At the LDA level, ordered In0.5Sc0.5N (P3m1) (P3m1 atomic arrangement with 12% mixed pairs) shows a formation energy of -1.08 eV per atom.